First-principles data

(010)-oriented orthorhombic Al₆Co₅Ir surface (space group Cmmm), 6.1-Å-thick slab by vdW-DF-cx (remark: doubtful: it includes the strain energy of another functional's geometry) → γ_surf 2.68 J/m²